HSE06+D3(BJ) run on Hf2TiS5Se (P3m1) (remark: doubtful) finished: theoretical bandgap = 0.7 eV